[HISS] tetragonal FeMnZn2 (space group I4/mmm), external pressure of 3 GPa: mean density of states in a window of roughly ±0.2 eV centred on EF = 0.265 states/eV per atom, electron spin polarization in an energy window around EF = -12.97 %, maximum spin magnetic moment on a single atom = 4.216 μB
[revTPSS] tetragonal AlPd6Ta (space group P4/mmm), -1% axial strain in the [001] direction: mean density of states in a window of roughly ±0.2 eV centred on EF = 0.141 states/eV per atom
[r²SCAN] tetragonal CdGeTe2 (space group P4/mmm): mean density of states in a window of roughly ±0.2 eV centred on EF = 0.229 states/eV per atom, average vF = 4.336 10⁵ m/s
[GGA-PBEsol] beta-Ge2Mo (space group I4/mmm), -1.5% axial strain in the [100] direction: mean density of states in a window of roughly ±0.2 eV centred on EF = 0.249 states/eV per atom, average vF = 4.041 10⁵ m/s, E_strain = 3.104 meV atom⁻¹, longitudinal stress in uniaxial tension (+) or compression (−) = -4.329 GPa
[OFR2] Hf3Ta3Si4 (space group Amm2), +2% uniaxial strain along [100]: mean density of states in a window of roughly ±0.2 eV centred on EF = 0.301 states/eV per atom
[mTASK] tetragonal Al3Nb4 (space group I4/mmm), -1.5% isotropic strain within the (001) plane: mean density of states in a window of roughly ±0.2 eV centred on EF = 0.756 states/eV per atom
[r²SCAN+SOC] hexagonal InN2STi4 (space group P-6m2), +2.4% isotropic strain within the (11-20) plane: mean density of states in a window of roughly ±0.2 eV centred on EF = 0.541 states/eV per atom
[WC] Ca2SnS2Se2 (space group I4/mmm): mean density of states in a window of roughly ±0.2 eV centred on EF = 0.423 states/eV per atom
[PBEsol+SOC] tetragonal CoMoTiZr (space group P4mm): mean density of states in a window of roughly ±0.2 eV centred on EF = 0.940 states/eV per atom, maximum spin magnetic moment on a single atom = 0.448 μB, magnitude of the largest atomic orbital magnetic moment = 0.030 μB
[DFT-LDA] CrS (space group P63/mmc), -1.2% biaxial strain in the (0001) plane: mean density of states in a window of roughly ±0.2 eV centred on EF = 1.347 states/eV per atom, average vF = 1.900 10⁵ m/s, maximum spin magnetic moment on a single atom = 1.042 μB, E_MAE (easy axis > 0) = 0.056 meV atom⁻¹, Ku = 0.748 MJ/m³, orbital contribution to the magnetic moment of the most magnetic element = -0.042 μB [expt.: unstrained CrS (C2/c): ordered moment = 3.4 μB (for Cr, 77 K)]
[mTASK] PdInF6 (space group C2/m) (remark: doubtful: the average over energy may be far from the value at the Fermi level itself, and can even change the other way): mean density of states in a window of roughly ±0.2 eV centred on EF = 0.644 states/eV per atom
[DFT-LDA] rhombohedral HgSeSnTe (space group R3m): mean density of states in a window of roughly ±0.2 eV centred on EF = 0.404 states/eV per atom, average vF = 7.673 10⁵ m/s
[PBEsol+SOC] CrAl (space group Pm-3m) (remark: not the ground state): mean density of states in a window of roughly ±0.2 eV centred on EF = 0.492 states/eV per atom, maximum spin magnetic moment on a single atom = 2.549 μB, magnitude of the largest atomic orbital magnetic moment = 0.003 μB
[PBEsol+SOC] tetragonal Ge2Ru2Sr (space group I4/mmm): mean density of states in a window of roughly ±0.2 eV centred on EF = 0.436 states/eV per atom
[r²SCAN+D3(BJ)] monoclinic BN2Sc (space group P21/m): mean density of states in a window of roughly ±0.2 eV centred on EF = 0.266 states/eV per atom
[r²SCAN] tetragonal CuPPt5 (space group P4/mmm), +2.4% axial strain in the [100] direction: mean density of states in a window of roughly ±0.2 eV centred on EF = 0.746 states/eV per atom, E_strain = 3.551 meV atom⁻¹, longitudinal stress in uniaxial tension (+) or compression (−) = 3.399 GPa
[HSE] tetragonal Au2InSb (space group P4/mmm), -0.5% axial strain in the [100] direction: mean density of states in a window of roughly ±0.2 eV centred on EF = 0.327 states/eV per atom, average vF = 12.19 10⁵ m/s
[GGA-PBEsol] hexagonal Al2CuPtTi2 (space group P-6m2), uniaxially strained by -2.4% along [1-100], zero transverse strain: mean density of states in a window of roughly ±0.2 eV centred on EF = 0.838 states/eV per atom, E_strain = 7.864 meV atom⁻¹, longitudinal stress in uniaxial tension (+) or compression (−) = -7.330 GPa
[BEEF-vdW] cubic CoFe2Si (space group Fm-3m): mean density of states in a window of roughly ±0.2 eV centred on EF = 1.337 states/eV per atom, average vF = 2.271 10⁵ m/s, electron spin polarization in an energy window around EF = -53.87 %, c11 = 153.4 GPa, c12 = 163.9 GPa, c44 = 103.9 GPa
[r²SCAN] tetragonal AlPt8 (space group I4/mmm), uniaxially strained by -3% along [001], zero transverse strain: mean density of states in a window of roughly ±0.2 eV centred on EF = 0.830 states/eV per atom, E_strain = 14.48 meV atom⁻¹, longitudinal stress in uniaxial tension (+) or compression (−) = -10.77 GPa
[EV93] Y4CoNi3Sn2 (space group Cm), -1.5% biaxial strain in the (010) plane: mean density of states in a window of roughly ±0.2 eV centred on EF = 0.712 states/eV per atom
[r²SCAN] rhombohedral H3Ni (space group R-3c): mean density of states in a window of roughly ±0.2 eV centred on EF = 0.169 states/eV per atom
[rMGGAC] tetragonal Ni2RuSi2 (space group I4/mmm): mean density of states in a window of roughly ±0.2 eV centred on EF = 0.433 states/eV per atom
[r²SCAN] MgCrRh2 (space group P4/mmm): mean density of states in a window of roughly ±0.2 eV centred on EF = 0.720 states/eV per atom, average vF = 2.775 10⁵ m/s, electron spin polarization in an energy window around EF = 56.56 %, Hill-averaged shear modulus GH = 73.73 GPa, Hill-averaged Young's modulus = 190.5 GPa, c11 = 222.2 GPa